Calculated properties

- GaRuSc (P-62m, no. 189), neutral gallium vacancy defect (next to 6 Ru and 3 Sc), 27-atom cell: HISS density of states within about 0.4 eV of the Fermi energy 0.398 states/eV per atom
- Au2Nb (P6/mmm, no. 191), vanadium substituting for niobium, 1 in 9: PBEsol+SOC density of states within about 0.4 eV of the Fermi energy 0.453 states/eV per atom, largest local magnetic moment (spin contribution) 1.260 Bohr magnetons, largest magnitude of the atomic orbital moment μL 0.012 Bohr magnetons
- 1T-VS2 (P-3m1): optB88-vdW density of states within about 0.4 eV of the Fermi energy 0.648 states/eV per atom, spin polarization ratio near the Fermi energy 12.07 %, largest local magnetic moment (spin contribution) 0.588 Bohr magnetons
- Mo2Y2O7 pyrochlore: GGA-PBEsol density of states within about 0.4 eV of the Fermi energy 0.309 states/eV per atom, spin polarization ratio near the Fermi energy 81.72 %, largest local magnetic moment (spin contribution) 1.246 Bohr magnetons
- Ti7TaN4 (Imma, no. 74), middle pair: r²SCAN density of states within about 0.4 eV of the Fermi energy 0.453 states/eV per atom
- Pt12NbAl17 (P-31m): r²SCAN+SOC density of states within about 0.4 eV of the Fermi energy 0.241 states/eV per atom
- WIrO5 (Amm2, no. 38), nitrogen substituting for oxygen (next to 2 W), 2.86% N: r²SCAN+D3(BJ) density of states within about 0.4 eV of the Fermi energy 0.239 states/eV per atom
- Sr2RuGa3 (P63/mmc), neutral Sr vacancy, 36-atom cell: HSE density of states within about 0.4 eV of the Fermi energy 0.449 states/eV per atom